Simulation summary

Ru (space group P63/mmc), Mn-Mn pair (Mn on Ru's site), 96-site supercell, 4.69 Å apart, on lattice sites 4.69 Å apart, sharing 2 host neighbours, antiparallel moments by PBEsol on rescaled r²SCAN geometries (remark: the same calculation in r2SCAN missed its lab check on indium's pairs in Cu and Ag; the functionals find different magnetic states) => pair binding energy (positive when binding is favorable) 0.014 eV